{"compound": "Y10Ge3Si3", "space_group": "P-62m, no. 189", "method": "PBEsol", "near-Fermi-level density of states (DOS, window half-width ≈ 0.4 eV) [states/eV per atom]": 0.667}
{"compound": "Nb3CN2", "space_group": "P-6m2, no. 187", "method": "PBEsol", "near-Fermi-level density of states (DOS, window half-width ≈ 0.4 eV) [states/eV per atom]": 0.404}
{"compound": "δ3-MoN", "system": "neutral interstitial hydrogen atom (H_i), 32 atoms per supercell", "method": "PBEsol", "near-Fermi-level density of states (DOS, window half-width ≈ 0.4 eV) [states/eV per atom]": 0.394}
{"compound": "RuHfTi4C2N4", "space_group": "C2, no. 5", "method": "PBE+D3(BJ)-ATM", "remark": "doubtful", "near-Fermi-level density of states (DOS, window half-width ≈ 0.4 eV) [states/eV per atom]": 0.518}
{"compound": "CsCl-type MoTa", "method": "PBEsol", "near-Fermi-level density of states (DOS, window half-width ≈ 0.4 eV) [states/eV per atom]": 0.675, "free-carrier plasma energy averaged over all directions [eV]": 8.175, "direction-averaged ρλ [10⁻¹⁶ Ω m²]": 6.658, "mixing energy relative to Mo and Ta in the Im-3m structure [meV per atom]": -193.7}
{"compound": "2H-TaS2", "system": "chlorine-on-sulfur substitution (Cl_S), Cl doping level: 25%", "method": "LDA", "remark": "doubtful", "near-Fermi-level density of states (DOS, window half-width ≈ 0.4 eV) [states/eV per atom]": 0.355}
{"compound": "AlCu2Ni", "space_group": "P2/m, no. 10", "system": "biaxially strained by +3.6% in the ordered crystal's own (010) plane", "method": "optB88-vdW", "near-Fermi-level density of states (DOS, window half-width ≈ 0.4 eV) [states/eV per atom]": 0.433}
{"compound": "Ti3TaSi3Ge", "space_group": "Pmm2, no. 25", "system": "gallium-on-germanium substitution (Ga_Ge), site fraction 1/4", "method": "LDA", "near-Fermi-level density of states (DOS, window half-width ≈ 0.4 eV) [states/eV per atom]": 0.602}
{"compound": "L10 NiFe", "space_group": "P4/mmm", "method": "PBEsol", "near-Fermi-level density of states (DOS, window half-width ≈ 0.4 eV) [states/eV per atom]": 0.841, "spin polarization ratio near the Fermi energy [%]": -19.72, "largest on-site spin moment [μB]": 2.543, "experiment": "Fe0.5Ni0.5 (alloy, Fm-3m): ordered moment = 2.54 μB (single crystal, for Fe, 300 K, disordered, neutron scattering)"}
{"compound": "GeSi2C2", "space_group": "R3m", "system": "In substituting for Si (next to 3 C), 8.33% In", "method": "PBEsol", "near-Fermi-level density of states (DOS, window half-width ≈ 0.4 eV) [states/eV per atom]": 0.085}
{"compound": "HfPtSe4", "space_group": "P-3m1", "system": "neutral Cu interstitial, 24-atom cell", "method": "r2SCAN+rVV10", "remark": "doubtful", "near-Fermi-level density of states (DOS, window half-width ≈ 0.4 eV) [states/eV per atom]": 0.182}
{"compound": "PbCdAu3", "space_group": "P3m1, no. 156", "method": "LDA", "near-Fermi-level density of states (DOS, window half-width ≈ 0.4 eV) [states/eV per atom]": 0.310}